DFT results

Compound & Symmetry & Method & Relative energy of the rutile form by the RPA [meV per atom] & Absolute RPA energy difference from the rutile form [meV per atom] \\
\hline
fluorite-type LaH2 & No. 225 & the RPA on a second structure type (on r2SCAN's orbitals) & 286 & 286 \\
antifluorite Li2S & - & the RPA on a second structure type (on r2SCAN's orbitals) & 116 & 116 \\